First-principles data

Task: estimate the DFT (r2SCAN) result for the (010) Nb14O17 surface (Cmmm, orthorhombic).
Answer: surface energy 0.61 J m-2

Task: estimate the DFT (r2SCAN) result for the (130) NbSi2Ta3 surface (Cmmm, orthorhombic).
Answer: surface energy 2.73 J m-2

Q: What does DFT (r2SCAN) give for the (102) PbCdO3·H2O surface (Amm2, orthorhombic)?
A: The surface energy is 0.73 J m-2.

Q: What does r2SCAN+rVV10 give for the (510) FeN5NiTh3 surface (C2/m, monoclinic)?
A: The surface energy is 1.64 J m-2.

Task: estimate the DFT (r2SCAN) result for the (111) Bi8O48RhSc6Sr16Tl surface (P-1, triclinic) (remark: may be polar).
Answer: surface energy 1.20 J m-2

Task: estimate the DFT (r2SCAN) result for the (411) Al12In4Mg13 surface (I-43m, cubic).
Answer: surface energy 0.72 J m-2

Task: estimate the DFT (r2SCAN) result for the (130) GeHf3N surface (Cmcm, orthorhombic).
Answer: surface energy 1.63 J m-2

Q: What does DFT (r2SCAN) give for the (001) IrYZn surface (Cmcm, orthorhombic)?
A: The surface energy is 1.36 J m-2.